{"compound": "slab of hexagonal wurtzite AlN(0001) in contact on both sides with the (0001) surface of short-circuited ruthenium electrodes", "system": "8 cation planes thick, hcp Ru strained to fit the film, abrupt single-domain model, with 2/3 N added for each outermost cation at its top interface, at the bottom electrode", "method": "PBEsol with a finer k-mesh on r2SCAN+rVV10 geometries", "remark": "the same calculation in r2SCAN+rVV10 missed its lab check; includes any change in the interface's bonding", "electron barrier change ΔΦ_n upon polarization switching (away from the electrode minus toward it) [eV]": -0.03}
{"compound": "a shorted capacitor of polar (Pca21) Hf0.5Zr0.5O2 (001) between Mo(110) electrodes", "system": "8 cation planes thick, ordered alloy, bcc Mo strained to fit the film, abrupt single-domain model, polarization counted from cubic fluorite, with 1/6 O added for each outermost cation at its top interface, at the bottom electrode", "method": "PBEsol on r2SCAN+rVV10 geometries", "remark": "the same calculation in r2SCAN+rVV10 missed its lab check; includes any change in the interface's bonding", "electron barrier change ΔΦ_n upon polarization switching (away from the electrode minus toward it) [eV]": -0.03}